Simulation summary

formula & symmetry & system & method & lowest optical phonon at the zone centre (negative if imaginary) [cm⁻¹] \\
\hline
Zr₂VSi₂Ge & Cmmm & - & HSE06 hybrid DFT & -57.30 \\
As₂OS₂ & Cmc2₁ & - & r2SCAN+D3(BJ) & 56.48 \\
BaSrBiVO₆ & R3 & lattice fixed to that of BaSrBiSbO₆ & DFT (PBEsol) & 90.78 \\
rubidium gold chloride Rb₄AuCl₃ & Cmmm & - & MACE-MPA-0 (machine-learned potential) & 34.11 \\